Computed values

We ran r²SCAN on a Ga atom (with a share of the trapped electrons; neighbours O at 1.84, 1.93 and 1.98 Å; nearest metal Zn at 2.71 Å; 1.69 Å from the defect) at an O vacancy holding one H (charge -1; as H on metal; the missing O was bonded to 1 In, 1 Ga and 2 Zn; nearest metals Ga at 1.7 Å, Zn at 1.9 Å, In at 2.1 Å, Zn at 2.2 Å and Zn at 3.4 Å) in a-InGaZnO4 obtained at a quenching rate of 270 K ps⁻¹ (remark: a learned potential made the glass; metals trap two of the electrons, and in HSE06 such forms are almost never as stable as charge +1) and found that its gain of s electrons in the atom's sphere (relative to the same atom without the defect) is 0.09.